First-principles data

Compound & Space group & Functional & Result \\
\hline
LiAgUCl6 & P-31c, no. 163 & r2SCAN+U & U-projected spin moment magnitude from a calculation with spin-orbit coupling 1.78 μB; net spin magnetic moment including spin–orbit interaction 1.90 μB per formula unit \\
FrVO(PO4) & P2_12_12_1, no. 19 & r2SCAN+U & V-projected spin moment magnitude from a calculation with spin-orbit coupling 0.71 μB; net spin magnetic moment including spin–orbit interaction 1.00 μB per formula unit \\
Pu3PbH & Pm-3m, no. 221 & r²SCAN & Pu-projected spin moment magnitude from a calculation with spin-orbit coupling 4.65 μB; Pb-projected spin moment magnitude from a calculation with spin-orbit coupling 0.22 μB; net spin magnetic moment including spin–orbit interaction 18.38 μB per formula unit \\
Rb2FeSbF6 & I4/mmm, no. 139 & r2SCAN+U & Fe-projected spin moment magnitude from a calculation with spin-orbit coupling 3.38 μB; Sb-projected spin moment magnitude from a calculation with spin-orbit coupling 0.15 μB \\
NiSbO2I & P2_1/m, no. 11 & r2SCAN+U+rVV10 & Ni-projected spin moment magnitude from a calculation with spin-orbit coupling 1.61 μB \\
Na3Bi2VSe6 & C2/m, no. 12 & r2SCAN+rVV10 & V-projected spin moment magnitude from a calculation with spin-orbit coupling 1.93 μB; net spin magnetic moment including spin–orbit interaction 1.99 μB per formula unit \\
Sr2NiTeO6 & Fm-3m, no. 225 & r2SCAN+U & Ni-projected spin moment magnitude from a calculation with spin-orbit coupling 1.70 μB \\
RbK2UCl6 & R3 & r2SCAN+U & U-projected spin moment magnitude from a calculation with spin-orbit coupling 2.62 μB; net spin magnetic moment including spin–orbit interaction 2.90 μB per formula unit \\